DFT results

DFT-r2SCAN gives AsNbZr (Pnma) (remark: metallic, and in good metals electrons carry most of the heat) a Pugh's ratio B/G of 1.79, a longitudinal wave speed c_L of 6.08 km s⁻¹, a shear wave velocity of 3.44 km s⁻¹, an average elastic wave velocity v_m of 3.83 km s⁻¹, a T_D of 432 K and a κ_min of 1.0 W/mK. DFT-r2SCAN gives K2O6PSb (Pnma) a Pugh's ratio B/G of 3.17, a longitudinal wave speed c_L of 4.28 km s⁻¹, a shear wave velocity of 2.02 km s⁻¹, an average elastic wave velocity v_m of 2.27 km s⁻¹, a T_D of 272 K and a κ_min of 0.75 W/mK. DFT-r2SCAN predicts that B10CoSr2 (Pbam) (remark: metallic, and in good metals electrons carry most of the heat) has a Pugh's ratio B/G of 1.11, a longitudinal wave speed c_L of 9.22 km s⁻¹, a shear wave velocity of 5.90 km s⁻¹, an average elastic wave velocity v_m of 6.48 km s⁻¹, a T_D of 880 K and a κ_min of 2.4 W/mK. DFT-r2SCAN predicts that Co4Fe3 (R3m) (remark: metallic, and in good metals electrons carry most of the heat) has a Pugh's ratio B/G of 1.90, a longitudinal wave speed c_L of 6.30 km s⁻¹, a shear wave velocity of 3.50 km s⁻¹, an average elastic wave velocity v_m of 3.90 km s⁻¹, a T_D of 517 K and a κ_min of 1.5 W/mK. r2SCAN+rVV10 predicts that Rb4PdAs2S8 (P-1) has a Pugh's ratio B/G of 2.24, a longitudinal wave speed c_L of 2.75 km s⁻¹, a shear wave velocity of 1.46 km s⁻¹, an average elastic wave velocity v_m of 1.63 km s⁻¹, a T_D of 159 K and a κ_min of 0.34 W/mK. r2SCAN+rVV10 predicts that Br6SiTb4 (Pbam) (remark: metallic, and in good metals electrons carry most of the heat) has a Pugh's ratio B/G of 1.81, a longitudinal wave speed c_L of 2.65 km s⁻¹, a shear wave velocity of 1.49 km s⁻¹, an average elastic wave velocity v_m of 1.66 km s⁻¹, a T_D of 154 K and a κ_min of 0.30 W/mK. DFT-r2SCAN gives AgIn3LaPt2Y2 (Amm2) (remark: metallic, and in good metals electrons carry most of the heat) a Pugh's ratio B/G of 2.35, a longitudinal wave speed c_L of 3.93 km s⁻¹, a shear wave velocity of 2.05 km s⁻¹, an average elastic wave velocity v_m of 2.29 km s⁻¹, a T_D of 240 K and a κ_min of 0.55 W/mK. DFT-r2SCAN predicts that Ta2Rh2GaSb (I-42d) has a Pugh's ratio B/G of 2.45, a longitudinal wave speed c_L of 5.02 km s⁻¹, a shear wave velocity of 2.58 km s⁻¹, an average elastic wave velocity v_m of 2.89 km s⁻¹, a T_D of 326 K and a κ_min of 0.81 W/mK. DFT-r2SCAN predicts that Y2Pt3AgGa4 (P-4m2) (remark: metallic, and in good metals electrons carry most of the heat) has a Pugh's ratio B/G of 4.35, a longitudinal wave speed c_L of 4.04 km s⁻¹, a shear wave velocity of 1.70 km s⁻¹, an average elastic wave velocity v_m of 1.92 km s⁻¹, a T_D of 215 K and a κ_min of 0.59 W/mK. DFT-r2SCAN predicts that ordered Ta0.5Nb0.5O2 (C2/m) has a Pugh's ratio B/G of 2.94, a longitudinal wave speed c_L of 6.29 km s⁻¹, a shear wave velocity of 3.04 km s⁻¹, an average elastic wave velocity v_m of 3.42 km s⁻¹, a T_D of 427 K and a κ_min of 1.2 W/mK. DFT-r2SCAN predicts that Au4Cu2Sr3 (C2/m) (remark: metallic, and in good metals electrons carry most of the heat) has a Pugh's ratio B/G of 2.59, a longitudinal wave speed c_L of 3.13 km s⁻¹, a shear wave velocity of 1.58 km s⁻¹, an average elastic wave velocity v_m of 1.77 km s⁻¹, a T_D of 182 K and a κ_min of 0.42 W/mK. DFT-r2SCAN gives RhSi2 (Cmce) (remark: metallic, and in good metals electrons carry most of the heat) a Pugh's ratio B/G of 2.43, a longitudinal wave speed c_L of 6.92 km s⁻¹, a shear wave velocity of 3.56 km s⁻¹, an average elastic wave velocity v_m of 3.99 km s⁻¹, a T_D of 488 K and a κ_min of 1.3 W/mK. DFT-r2SCAN gives Ba3HfO9Sc2 (P-3m1) (remark: metallic, and in good metals electrons carry most of the heat) a Pugh's ratio B/G of 1.96, a longitudinal wave speed c_L of 6.10 km s⁻¹, a shear wave velocity of 3.36 km s⁻¹, an average elastic wave velocity v_m of 3.74 km s⁻¹, a T_D of 456 K and a κ_min of 1.2 W/mK. DFT-r2SCAN predicts that AgS4ScZr (Imma) has a Pugh's ratio B/G of 2.94, a longitudinal wave speed c_L of 5.23 km s⁻¹, a shear wave velocity of 2.53 km s⁻¹, an average elastic wave velocity v_m of 2.84 km s⁻¹, a T_D of 301 K and a κ_min of 0.73 W/mK. DFT-r2SCAN gives Ce2GaRh2 (C2/c) (remark: metallic, and in good metals electrons carry most of the heat) a Pugh's ratio B/G of 3.78, a longitudinal wave speed c_L of 3.63 km s⁻¹, a shear wave velocity of 1.61 km s⁻¹, an average elastic wave velocity v_m of 1.81 km s⁻¹, a T_D of 196 K and a κ_min of 0.50 W/mK. r2SCAN+rVV10 predicts that antiperovskite IK3O has a Pugh's ratio B/G of 1.49, a longitudinal wave speed c_L of 3.87 km s⁻¹, a shear wave velocity of 2.30 km s⁻¹, an average elastic wave velocity v_m of 2.55 km s⁻¹, a T_D of 247 K and a κ_min of 0.50 W/mK. DFT-r2SCAN predicts that Mo3TiV4 (P4/mmm) (remark: metallic, and in good metals electrons carry most of the heat) has a Pugh's ratio B/G of 4.29, a longitudinal wave speed c_L of 5.66 km s⁻¹, a shear wave velocity of 2.39 km s⁻¹, an average elastic wave velocity v_m of 2.70 km s⁻¹, a T_D of 330 K and a κ_min of 0.98 W/mK. DFT-r2SCAN predicts that Fe5CoRh2 (I4/mmm) (remark: metallic, and in good metals electrons carry most of the heat) has a Pugh's ratio B/G of 1.87, a longitudinal wave speed c_L of 6.26 km s⁻¹, a shear wave velocity of 3.50 km s⁻¹, an average elastic wave velocity v_m of 3.89 km s⁻¹, a T_D of 499 K and a κ_min of 1.4 W/mK. r2SCAN+rVV10 predicts that P6SnSr7 (Ibam) has a Pugh's ratio B/G of 2.09, a longitudinal wave speed c_L of 4.44 km s⁻¹, a shear wave velocity of 2.40 km s⁻¹, an average elastic wave velocity v_m of 2.68 km s⁻¹, a T_D of 253 K and a κ_min of 0.52 W/mK. r2SCAN+U predicts that C4Co3O12Sr (R3) has a Pugh's ratio B/G of 3.40, a longitudinal wave speed c_L of 6.33 km s⁻¹, a shear wave velocity of 2.91 km s⁻¹, an average elastic wave velocity v_m of 3.28 km s⁻¹, a T_D of 444 K and a κ_min of 1.4 W/mK. DFT-r2SCAN gives CSc2Sn MAX phase (remark: metallic, and in good metals electrons carry most of the heat) a Pugh's ratio B/G of 1.47, a longitudinal wave speed c_L of 6.18 km s⁻¹, a shear wave velocity of 3.69 km s⁻¹, an average elastic wave velocity v_m of 4.09 km s⁻¹, a T_D of 462 K and a κ_min of 1.1 W/mK. DFT-r2SCAN gives ordered CuGe0.5Si0.5As2 (I-4) (remark: metallic, and in good metals electrons carry most of the heat) a Pugh's ratio B/G of 4.06, a longitudinal wave speed c_L of 4.46 km s⁻¹, a shear wave velocity of 1.92 km s⁻¹, an average elastic wave velocity v_m of 2.17 km s⁻¹, a T_D of 235 K and a κ_min of 0.61 W/mK. r2SCAN+rVV10 predicts that C14H19NO (Pc) has a Pugh's ratio B/G of 2.85, a longitudinal wave speed c_L of 3.87 km s⁻¹, a shear wave velocity of 1.89 km s⁻¹, an average elastic wave velocity v_m of 2.13 km s⁻¹, a T_D of 314 K and a κ_min of 1.0 W/mK. r2SCAN+rVV10 predicts that AlInMgSe4 (I-4) has a Pugh's ratio B/G of 2.05, a longitudinal wave speed c_L of 3.74 km s⁻¹, a shear wave velocity of 2.03 km s⁻¹, an average elastic wave velocity v_m of 2.27 km s⁻¹, a T_D of 225 K and a κ_min of 0.48 W/mK. DFT-r2SCAN predicts that VZn15 (P-6m2) (remark: metallic, and in good metals electrons carry most of the heat) has a Pugh's ratio B/G of 2.72, a longitudinal wave speed c_L of 4.34 km s⁻¹, a shear wave velocity of 2.16 km s⁻¹, an average elastic wave velocity v_m of 2.42 km s⁻¹, a T_D of 297 K and a κ_min of 0.82 W/mK. r2SCAN+rVV10 predicts that Ca2LaN2 (R-3m) (remark: metallic, and in good metals electrons carry most of the heat) has a Pugh's ratio B/G of 2.89, a longitudinal wave speed c_L of 4.44 km s⁻¹, a shear wave velocity of 2.16 km s⁻¹, an average elastic wave velocity v_m of 2.43 km s⁻¹, a T_D of 258 K and a κ_min of 0.62 W/mK. DFT-r2SCAN gives Hf3ZrGa2 (Fmm2) (remark: metallic, and in good metals electrons carry most of the heat) a Pugh's ratio B/G of 1.75, a longitudinal wave speed c_L of 4.47 km s⁻¹, a shear wave velocity of 2.55 km s⁻¹, an average elastic wave velocity v_m of 2.83 km s⁻¹, a T_D of 312 K and a κ_min of 0.73 W/mK. r2SCAN+rVV10 gives Bi2LaLi (P4/nmm) (remark: metallic, and in good metals electrons carry most of the heat) a Pugh's ratio B/G of 1.74, a longitudinal wave speed c_L of 3.11 km s⁻¹, a shear wave velocity of 1.78 km s⁻¹, an average elastic wave velocity v_m of 1.97 km s⁻¹, a T_D of 193 K and a κ_min of 0.40 W/mK. DFT-r2SCAN gives NpH3 (Cmc21) a Pugh's ratio B/G of 1.26, a longitudinal wave speed c_L of 3.68 km s⁻¹, a shear wave velocity of 2.28 km s⁻¹, an average elastic wave velocity v_m of 2.52 km s⁻¹, a T_D of 344 K and a κ_min of 0.97 W/mK. r2SCAN+rVV10 predicts that Br4K2Sr (Pbam) has a Pugh's ratio B/G of 2.19, a longitudinal wave speed c_L of 2.98 km s⁻¹, a shear wave velocity of 1.58 km s⁻¹, an average elastic wave velocity v_m of 1.77 km s⁻¹, a T_D of 160 K and a κ_min of 0.32 W/mK. r2SCAN+rVV10 predicts that BaP2Sn2 (R-3m) has a Pugh's ratio B/G of 1.39, a longitudinal wave speed c_L of 4.23 km s⁻¹, a shear wave velocity of 2.56 km s⁻¹, an average elastic wave velocity v_m of 2.83 km s⁻¹, a T_D of 280 K and a κ_min of 0.57 W/mK. DFT-r2SCAN gives Ce3MgAlS7 (P63) a Pugh's ratio B/G of 1.80, a longitudinal wave speed c_L of 4.85 km s⁻¹, a shear wave velocity of 2.74 km s⁻¹, an average elastic wave velocity v_m of 3.05 km s⁻¹, a T_D of 321 K and a κ_min of 0.72 W/mK.